Simulation summary

Cu2O (space group #141)
functional: DFT-r2SCAN
mean atoms-in-molecules (AIM) charge on Cu: 0.57 e
mean atoms-in-molecules (AIM) charge on O: -1.15 e

PaS3 (space group #11)
functional: r²SCAN+rVV10
mean atoms-in-molecules (AIM) charge on Pa: 2.32 e
mean atoms-in-molecules (AIM) charge on S: -0.77 e

Fr5H3I2 (space group #12)
functional: r²SCAN+rVV10
mean atoms-in-molecules (AIM) charge on Fr: 0.78 e
mean atoms-in-molecules (AIM) charge on H: -0.76 e
mean atoms-in-molecules (AIM) charge on I: -0.82 e

MnNpCl5 (space group #15)
functional: r²SCAN+U
mean atoms-in-molecules (AIM) charge on Mn: 1.44 e
mean atoms-in-molecules (AIM) charge on Np: 2.14 e
mean atoms-in-molecules (AIM) charge on Cl: -0.72 e

TiTaNb2 (space group #123)
functional: DFT-r2SCAN
mean atoms-in-molecules (AIM) charge on Ti: 0.78 e
mean atoms-in-molecules (AIM) charge on Ta: -0.23 e
mean atoms-in-molecules (AIM) charge on Nb: -0.28 e

SrMgAl (space group Pnma)
functional: DFT-r2SCAN
mean atoms-in-molecules (AIM) charge on Sr: 1.28 e
mean atoms-in-molecules (AIM) charge on Mg: 1.13 e
mean atoms-in-molecules (AIM) charge on Al: -2.41 e

Sr2VF7 (space group P21/c)
functional: r²SCAN+U
mean atoms-in-molecules (AIM) charge on Sr: 1.74 e
mean atoms-in-molecules (AIM) charge on V: 2.12 e
mean atoms-in-molecules (AIM) charge on F: -0.80 e

Sr3Ga2As4 (space group C2/c)
functional: r²SCAN+rVV10
mean atoms-in-molecules (AIM) charge on Sr: 1.43 e
mean atoms-in-molecules (AIM) charge on Ga: 0.65 e
mean atoms-in-molecules (AIM) charge on As: -1.40 e

Ti3TaIr2 (space group P4/mmm)
functional: DFT-r2SCAN
mean atoms-in-molecules (AIM) charge on Ti: 1.34 e
mean atoms-in-molecules (AIM) charge on Ta: -0.69 e
mean atoms-in-molecules (AIM) charge on Ir: -1.66 e

Ta6Rh5Ir (space group Immm)
functional: DFT-r2SCAN
mean atoms-in-molecules (AIM) charge on Ta: 1.12 e
mean atoms-in-molecules (AIM) charge on Rh: -1.05 e
mean atoms-in-molecules (AIM) charge on Ir: -1.48 e

C12H10Br2 (space group #15)
functional: r²SCAN+rVV10
mean atoms-in-molecules (AIM) charge on C: -0.02 e
mean atoms-in-molecules (AIM) charge on H: 0.05 e
mean atoms-in-molecules (AIM) charge on Br: -0.11 e

RbOsTeO6 (space group #149)
functional: DFT-r2SCAN
mean atoms-in-molecules (AIM) charge on Rb: 0.92 e
mean atoms-in-molecules (AIM) charge on Os: 2.36 e
mean atoms-in-molecules (AIM) charge on Te: 3.30 e
mean atoms-in-molecules (AIM) charge on O: -1.10 e